Simulation summary

| crystal | case | theory | quadrupole coupling eQVzz/h of ²⁵Mg [MHz] | field-gradient asymmetry η | net spin on the atom (in its Voronoi cell) [electrons] | net s spin on the atom (in its PAW sphere) [electrons] | net p spin on the atom (in its PAW sphere) [electrons] | net d spin on the atom (in its PAW sphere) [electrons] |
|---|---|---|---|---|---|---|---|---|
| magnesium oxide | H–N defect pair (H<sub>i</sub>–N<sub>O</sub>), charge +1, spin 1/2, about Cs symmetry, nucleus: Mg with 1 H at 1.94 Å, 5 O at 1.96 to 2.14 Å and 1 N at 2.29 Å, 2.29 Å from the atom with the most spin, mean of 2 alike | HSE06 | 2.92 | 0.09 | 0.005 | -0.001 | 0.001 | 0.002 |